Calculated properties

ferroelectric LN (R3c), point defect Pd<sub>i</sub>; DFT-HSE06 (remark: this charge state isn't settled); minimum Pd–O interatomic distance in charge state +5: 1.95 Å
Rh (Fm-3m), step along [001] on the (110) surface, unreconstructed, one layer high, from the vicinal (210) surface with terraces 4.0 Å wide, for the Rh atom with 11 neighbours within 3.20 Å; DFT-PBEsol; atomic shift from the bulk-truncated position perpendicular to the vicinal plane (positive toward the vacuum): 0.04 Å; average bond length change relative to bulk: -0.5 %; centre of gravity of the occupied d states referenced to the Fermi energy: -2.95 eV
a-WO<sub>3</sub>, one Ar atom; r2SCAN on r2SCAN+rVV10 geometries (remark: not checked against measurements; a learned potential made the glass; its cells are open ones, with large voids; in some cells one of the path's saddles is unconfirmed, so the barrier may be too low, or counted from a lower form of the glass, or a lower path may be missing, or the top is approximate, as no saddle converged); migration barrier from the lowest-energy site to the highest saddle point on the most favorable path through the glass, median across 3 simulation cells: 0.14 eV
GeAsSe (Pnna), point defect B<sub>i</sub>; DFT-HSE06 (remark: a lower state may be missing; a charge may not be stable; a further charge may be stable; this method missed its lab check); q<sub>min</sub> (lowest stable charge state): -3 e
low-cristobalite SiO<sub>2</sub>(101) with 4.9 single silanol groups per square nanometre, reaction O-SiHMe2* + O3 → O-SiMe2(OOOH)* (oxidant's insertion; following O-H* + SiH2Me2 → O-SiHMe2* + H2; the grafted Si is bonded to one O of the surface), 1.63 nm² supercell; transition-state theory on HSE06-D3(BJ)//r2SCAN+rVV10 (remark: not checked against measurements; one determinant describes ozone poorly); log10 of the reaction rate per free site in s⁻¹ from the gas at 1 Torr and 100 °C: 2.8; log10 of the reaction rate per free site in s⁻¹ from the gas at 1 Torr and 200 °C: 2.7; log10 of the reaction rate per free site in s⁻¹ from the gas at 1 Torr and 300 °C: 2.6; log10 of the reaction rate per free site in s⁻¹ from the gas at 1 Torr and 400 °C: 2.6; lg(k/s⁻¹), adsorbed state → TS, at 100 °C: 9.9; lg(k/s⁻¹), adsorbed state → TS, at 200 °C: 10.3
Ga-Lu co-doped wurtzite AlN with 4.17% Ga and 4.17% Lu on the cation sites, zero external stress, single Al<sub>44</sub>Ga<sub>2</sub>Lu<sub>2</sub>N<sub>48</sub> SQS cell, concerted ferroelectric switching via layered hexagonal geometry; HSE06 on r2SCAN+rVV10 geometries; computed band gap (at the transition state): 4.29 eV
initially bare ZrN(100), after adsorbing 19.1 F per nm², 0.84 nm² cell; r2SCAN+rVV10 (remark: a rebuilt layer, which a real surface needn't reach; the slab may be too thin); average Bader atomic charge before the modification, for lifted surface Zr bonded to 6 of the added F: 1.99 e; mean Bader charge after the modification, lifted surface Zr bonded to 6 F of the added atoms: 2.79 e; mean intact Zr–N back-bond length prior to modification for a raised surface Zr atom that binds 6 added F: 2.295 Å; mean interatomic distance r(Zr–N) in the modified structure for intact back bonds of outward-displaced surface Zr coordinated by 6 added F: 2.279 Å
c-indium sesquioxide, nearest-neighbor Zn<sub>In</sub>–H<sub>i</sub> pair, In site with O coordination number 6 and average bond distance 2.19 Å, supercell moment 1 μB for charge +1, 0 μB for charge 0, metastable atomic arrangement for charge 0; HSE06 + one-dimensional multiphonon theory (remark: other routes probably dominate; such values missed their lab check badly, and real capture can be far faster); electron capture cross section by direct multiphonon emission at room temperature for the defect in charge state +1: 1.4e-17 cm²; electron capture cross section by direct multiphonon emission at 150 K for the defect in charge state +1: 3.8e-18 cm²; electron capture cross section by direct multiphonon emission at 450 K for the defect in charge state +1: 3.3e-17 cm²; nonradiative electron capture coefficient at room temperature, direct multiphonon emission, for a center initially in charge state +1: 3.5e-10 cm³/s; E<sub>σ</sub> for electron capture near 300 K, initial charge state q = +1: 0.06 eV
a-In–Ga–Zn–O with cation ratio In:Ga:Zn = 1:3:6, H atom (neighbours Zn at 1.61 Å (which has 3 O), Zn at 1.87 Å (4 O); nearest O at 2.69 and 2.83 Å) at an O vacancy holding one H (charge -1; as H on metal; the missing O was bonded to 2 Ga and 2 Zn; nearest metals Zn at 1.8 Å, Zn at 2.2 Å, Ga at 2.7 Å, Ga at 3.1 Å and Ga at 3.4 Å); HSE06 on r2SCAN geometries (remark: such values missed their lab check, which had only other elements; a learned potential made the glass; it may ionize in a larger cell; metals trap two of the electrons, and in HSE06 such forms are almost never as stable as charge +1); nuclear quadrupole coupling constant C_Q of ²H: 0.072 MHz; asymmetry parameter η of the electric field gradient tensor: 0.11
reaction Ru(C2H5)Cp(CO)2* → Ru(C2H4)Cp(CO)2* + H* on Ru(10-11); rev-vdW-DF2 (remark: this method missed its lab check; the barrier may be far too high, as the path may not begin at the reactant's lowest pose); forward barrier E<sub>a</sub>,fwd, referenced to the adsorbed reactant: 0.76 eV
adsorbate-free Ir(111), C atom (bonded to 3 H and O; one of 4 alike) of intact adsorbed Ti(OMe)4, at a coverage of 0.98/nm²; PBEsol ΔSCF on r2SCAN+rVV10 geometries (remark: its lab check passed, but had no case like this); C 1s binding energy (referenced to the Fermi level, calibrated to one measured line): 285.87 eV
monoclinic HfO2 (P21/c), B on Hf's site, charge +3, B relaxed off the site, like an interstitial beside a vacancy, no free-carrier scattering, averaged over directions; r2SCAN + T-matrix and Boltzmann transport (remark: this method missed its lab check on dopants that give free carriers; the defect's scattering is probably a little low; the host's anharmonic force constants fit less well than usual); number density of defects degrading the 300 K lattice thermal conductivity by 10%: 2.1e+19 per cm³; number density of defects degrading the 300 K lattice thermal conductivity by 50%: 2.9e+20 per cm³
bare Co(0001) substrate, ordered monolayer of the amine C10H6F17N (R-NH2 → RNH2*, R = 1H,1H,2H,2H-perfluorodecyl), coverage 3.17 molecules nm⁻², 1 per surface cell; rev-vdW-DF2; number of gauche defects in the tails: 0 per cell; ⟨N<sub>bonds</sub>⟩ (molecule–surface): 1 per molecule; bond distance between the adsorbate N and the surface Co: 2.09 Å
HfSSe on HfSe<sub>2</sub> with the S plane at the interface (S-Hf-Se upward), AbC AbC stacking, stacking sequence read from the bottom up, capital letters denote anions, lattice-matched by strain; rev-vdW-DF2 (remark: not checked against measurements); potential step ΔV (upper minus lower vacuum): -3.0 mV; interlayer shear frequency ω<sub>S</sub> in the rigid-layer model: 15.3 cm-1; interlayer breathing mode frequency in the rigid-layer approximation: 29.4 cm-1
an extra Cl atom in amorphous TaC, in one cell, at the most stable site, with nearby atoms Ta 2.57, Ta 2.57, Ta 2.60, Ta 2.61, C 2.84, C 2.90 Å away; DFT-r2SCAN (remark: a most stable site has a host atom moved to another place, and a lower one may have been missed; a learned potential made the glass); atoms-in-molecules (AIM) net charge on the Cl atom: -0.74 e; approximate partial volume of Cl: 13.7 Å^3; displacement of the most displaced host atom (Ta): 2.87 Å
gaseous AlMe2(NMe2), name: (dimethylamido)dimethylaluminium; G0W0@ωB97X-D3(BJ)//ωB97X-D3(BJ) (remark: not checked against measurements); binding energy of the occupied level numbered 14 from the HOMO, degenerate sets counted once: 27.2 eV
solid AlBi(tBu)3(Et)3, molecular solid crystallizing in P21/c, primitive cell containing 4 formula units; rev-vdW-DF2; average Al–C bond length: 2.038 Å; average Bi–C bond length: 2.279 Å; average Al–Bi bond length: 2.941 Å; shortest C···H contact between neighbouring molecules: 2.76 Å; minimum intermolecular H–H distance: 2.23 Å; minimum intermolecular C–C distance: 3.72 Å
hexagonal lanthanum(III) oxide, nearest-neighbor Si<sub>La</sub>–v<sub>La</sub> pair, charge -2, C1 but nearly Cs symmetry, local vibrational mode: the 3rd highest of 5; DFT-r2SCAN (remark: its lab check passed, but had no case like this); harmonic frequency ω: 816 cm-1; harmonic frequency with the defect's ²⁸Si replaced by ³⁰Si: 804 cm-1
parallel bilayer MgCl<sub>2</sub>/PtSe<sub>2</sub> with MgCl<sub>2</sub> uppermost, stacked AbC CaB, stacking sequence read from the bottom up, capital letters denote anions, lattice-matched by strain; DFT (LDA) (remark: not checked against measurements); stacking energy relative to AbC AbC: 42.90 meV per unit cell; interlayer spacing d (between the facing atomic planes): 3.695 Å; potential step ΔV (upper minus lower vacuum): 98.1 mV
antiferrodistortive strontium titanium oxide, point defect Zn<sub>Ti</sub>, charge -1, spin 1/2, about C1 symmetry, nucleus: O with 2 Ti at 1.98 to 2.10 Å and 3 Sr at 2.70 to 2.80 Å, 2.34 Å from the atom with the most spin; DFT-HSE06 (remark: this charge is never the stable one; some of the distortion may be the host's own); principal component of A(¹⁷O) with the smallest absolute value: 16.5 MHz; oxygen-17 hyperfine interaction tensor eigenvalue with the middle absolute value: 17.4 MHz; ¹⁷O principal hyperfine coupling constant (largest in magnitude): -180 MHz; core correction A<sub>1c</sub> to the ¹⁷O Fermi-contact hyperfine coupling: 57.3 MHz
SiH2CH3 adsorbed on Ni/Si-terminated NiSi(111) precovered with 0.6 iPr-dad per nm², 1.54 nm² cell, iPr-dad: 1,4-diisopropyl-1,4-diazabutadiene; RPBE//rev-vdW-DF2 (remark: the same calculation in rev-vdW-DF2 missed its lab check on clean surfaces); formation energy w.r.t. CH<sub>4</sub>(g) + SiH<sub>4</sub>(g) + H<sub>2</sub>(g): -0.08 eV
gas-phase dissociation Pt(CO)3(SMe2)⁺ → Pt(CO)2(SMe2) + CO⁺; ωB97M-V//ωB97X-D3(BJ) (remark: not checked against measurements); 0 K dissociation energy: 7.53 eV
indium gallium oxide (amorphous, 1 In per 1 Ga), O atom (bonded to 1 In and 2 Ga at 1.87 to 2.12 Å), pristine, quenched model 7; DFT-r2SCAN (remark: such values missed their lab check; a learned potential made the glass); NQCC C_Q for ¹⁷O: 4.01 MHz; asymmetry parameter η of the electric field gradient tensor: 0.42
CoSi2 (Fm-3m), cleavage through a sheet of N on Si sites in the (111) plane, fluorite-type structure, 2.05 N per nm² or 1 per 4 primitive cells of the plane, neutral cell, cut between atomic planes 1.53 Å apart, with Si outermost on both sides; DFT-r2SCAN (remark: r2SCAN probably overstates the clean faces' magnetism); unrelaxed separation energy at an opening displacement of 0.25 Å: 0.425 J/m2; unrelaxed separation energy at an opening displacement of 0.45 Å: 1.021 J/m2; unrelaxed separation energy at an opening displacement of 0.65 Å: 1.618 J/m2; unrelaxed separation energy at an opening displacement of 0.9 Å: 2.232 J/m2; unrelaxed separation energy at an opening displacement of 1.4 Å: 2.949 J/m2; unrelaxed separation energy at an opening displacement of 2.2 Å: 3.289 J/m2